Crystal	Space group	System	Method	Result	observed
Mg2BeSi3P6	I-42d	temperature: 300, mass of: Be, mass: 24.3	Boltzmann equation in r2SCAN, with Be's mass set to 24.3	mean lattice thermal conductivity at 300 K by the Boltzmann equation in r2SCAN, with one element's mass changed 18.29 W/(m K); lattice thermal conductivity in its best direction at 300 K by the Boltzmann equation in r2SCAN, with one element's mass changed 19.00 W/(m K); lattice thermal conductivity in its worst direction at 300 K by the Boltzmann equation in r2SCAN, with one element's mass changed 16.86 W/(m K); ratio of the best direction's lattice thermal conductivity to the worst's at 300 K by the Boltzmann equation in r2SCAN, with one element's mass changed 1.13; mean lattice thermal conductivity with one isotope of each element at 300 K by the Boltzmann equation in r2SCAN, with one element's mass changed 18.53 W/(m K); mean width of the phonons, as a share of their frequency, at 300 K by the Boltzmann equation in r2SCAN, with one element's mass changed 0.57 %	-
Ru2VSi (ruthenium vanadium silicide)	#123	(110)-oriented surface	DFT (r2SCAN)	work function 4.57 eV	-
Cu3TaTe4 (copper tantalum telluride)	#111	-	r2SCANh	calculated band gap 0.99 eV	-
AlN (aluminum nitride)	#225	(100)-oriented surface	r2SCAN+rVV10	ionization energy 4.90 eV	AlN (P63mc): ionisation energy = 9.5 eV (air-exposed epitaxial film, unchanged after sputter and anneal, synchrotron ARUPS)